DFT results

DFT-r2SCAN predicts that the substitutional-interstitial Al-O pair (Al on the Mo site) in Mo (Im-3m) (108-site supercell, pair distance 1.77 Å, no shared host neighbors, O coordinated to 5 Mo) has a shortest O-Mo distance of 1.99 Å.